Calculated properties

## FeReS$_{4}$ [P2/m, monoclinic]
DFT (PBEsol) results
average nearest-neighbor distance at the 6-coordinate Fe site: 2.224 Å

## Fe$_{2}$PAsSe$_{6}$ [Cm, monoclinic]
rev-vdW-DF2 results
average nearest-neighbor distance at the 6-coordinate Fe site: 2.405 Å